Computed values

single gas-phase pair of neutral S and Tl atoms, lowest-energy spin-unrestricted solution found / scalar-relativistic r2SCAN / expectation value of S² (0.7 Å apart): 0.75 / expectation value of S² (0.8 Å apart): 0.75 / expectation value of S² (0.9 Å apart): 0.75 / expectation value of S² (1 Å apart): 0.76 / expectation value of S² (1.1 Å apart): 0.76 / expectation value of S² (1.2 Å apart): 0.76
δ-ZnCl<sub>2</sub>(100) surface, reaction Zn(OCH3)2* → Zn vacancy + Zn(OCH3)2(g) at a top Zn atom (originally bonded to 4 Cl), in-plane supercell area: 1.82 nm2 / r2SCAN+rVV10 (remark: not checked against measurements) / desorption energy of the etch product: 3.51 eV
amorphous In-Ga-Zn oxide (In:Ga:Zn = 1:3:2), O atom (neighbours Ga at 1.91 Å (which has 3 O), Ga at 2.00 Å (5 O), Zn at 2.05 Å (4 O), Zn at 2.17 Å (4 O); 3.16 Å from the defect) at an O vacancy (charge +1; the missing O was bonded to 1 In, 1 Ga and 2 Zn; nearest metals Ga at 1.6 Å, Zn at 1.9 Å, Zn at 2.3 Å, In at 2.7 Å and Ga at 3.5 Å) / r2SCAN (remark: a learned potential made the glass; this form is never the stable one in HSE06) / net s spin on the atom (in its PAW sphere): 0.005 electrons / net p spin on the atom (in its PAW sphere): 0.050 electrons
coincidence interface of Si-terminated CoSi2(111) with N-terminated wurtzite AlN(000-1), 9:13 lattice match, 13.9° rotation, strains of 0.7% and 0.7% in AlN / r2SCAN (remark: an idealized interface) / shortest Co-Al distance across the interface: 2.85 Å / shortest Co-N distance across the interface: 2.10 Å / shortest Si-Al distance across the interface: 2.71 Å / shortest Si-N distance across the interface: 1.81 Å
H-terminated Si(100)-(2×1) (initially one H per dimer atom) with 6.8 H atoms per nm² replaced by Br, recoil ejection of Br from the surface, 4.862 eV primary knock-on atom Br in the topmost position, 1 Br–Si bond to the slab, directed along the normal toward vacuum, 1.18 nm² cell, 0 K, one simulation / r2SCAN molecular dynamics / rise of the Br (at 16.17 fs): 0.53 Å / rise of the Br (at 34.9 fs): 1.06 Å / rise of the Br (at 53.61 fs): 1.50 Å / rise of the Br (at 81.43 fs): 2.00 Å / rise of the Br (at 121.18 fs): 2.53 Å
amorphous TiO<sub>2</sub> surface bearing 4.1 OH groups per nm², H2O adsorbed on a full inhibitor layer of bis(dimethylamino)dimethylsilane (bound by SiMe2(NMe2)2 + H* → SiC4H12N* + C2H7N; 2.0 per nm²), 1.46 nm² periodic slab model / rev-vdW-DF2//r2SCAN+rVV10 (remark: r2SCAN+rVV10 missed its lab check on layers' densities and losses; one patch of a glass that a learned potential made) / molecular adsorption energy (negative if bound): -0.62 eV
vapor-phase elimination of atomic F from IrF<sub>2</sub>Cl<sub>2</sub> to give IrFCl<sub>2</sub> / PBE0-D3(BJ)//ωB97X-D3(BJ) (remark: not checked against measurements) / bond dissociation energy at 0 K: 3.37 eV
the aqueous oxidation of the Si-Si bond of SiH2(OH)-SiH2PH2 (a cluster model of phosphorus-doped silicon) by H2O2, 3 further explicit waters, etchant at 1 mol/L, an alternative to the lowest path found, multistep oxidation / ωB97M-V/C-PCM//B3LYP-D4 (remark: this method missed its lab check) / Gibbs energy barrier at 25 °C (largest rise from the reactants or any minimum reached first): 104.7 kJ/mol
amorphous phase of In-Ga-Zn-O with 3:1:2 cation stoichiometry, Zn atom (bonded to 5 O; 3.87 Å from the defect) at interstitial H (charge -1; as a hydroxyl; nearest metals In at 2.6 Å, In at 2.6 Å, Ga at 2.7 Å, Zn at 2.8 Å and In at 3.1 Å) / r2SCAN (remark: not checked against measurements; a learned potential made the glass; it may ionize in a larger cell; metals trap two of the electrons, and in HSE06 such forms are almost never as stable as charge +1; without the cell's charged background, about 0.2 eV higher per unit of positive charge; with the core hole its sign may differ) / initial-state Zn 1s binding-energy shift (relative to its element's mean in the defect-free film): -0.50 eV / initial-state Zn 1s binding-energy shift (relative to the same atom without the defect): -0.05 eV
polar orthorhombic (Pca21) ZrO2 with Ce on 6.25% of the cation sites, (111) film at -3% biaxial strain, one quasi-random Zr30Ce2O64 cell / r2SCAN+rVV10 (remark: not checked against measurements) / mean static permittivity (at fixed strain): 25.8 / static permittivity normal to the film (at fixed strain): 27.3 / mean optical permittivity: 5.19 / static permittivity along the long axis a (at fixed strain): 21.0 / static permittivity along b (at fixed strain): 25.7 / static permittivity along the polar axis c (at fixed strain): 30.7
SiH2(NHtBu)2 adsorbed on bare Mo(110), adsorbed without dissociation, 0.65/nm² / rev-vdW-DF2 (remark: at best metastable, as a reacted form is lower in r2SCAN+rVV10) / shortest bond from adsorbate Si to surface Mo: 2.50 Å
BN [F-43m, No. 216], hydrogen at an interstitial site, charge state +1, free-carrier scattering neglected / HSE06 (partly with r2SCAN force constants) + T-matrix and Boltzmann transport (remark: the same calculation in r2SCAN missed its lab check on dopants that give free carriers; the defect's scattering is probably a little low; from a small supercell, whose images affect the defect strongly; rough, as an atom is too loosely held to be harmonic) / lattice thermal conductivity at 300 K (1e17 defects/cm³): 903 W/(m K) / lattice thermal conductivity at 300 K (1e18 defects/cm³): 889 W/(m K) / lattice thermal conductivity at 300 K (1e19 defects/cm³): 787 W/(m K) / lattice thermal conductivity at 300 K (1e20 defects/cm³): 484 W/(m K) / lattice thermal conductivity at 300 K (1e21 defects/cm³): 187 W/(m K)